Cl at the Σ17 (530)[001] symmetric tilt boundary in bcc Mo, one segregated atom for every 0.87 nm² of boundary by RPBE (remark: the same calculation in r2SCAN missed its lab check) => segregation energy from a substitutional site in bulk Mo (negative if bound) (most stable site) -1.77 eV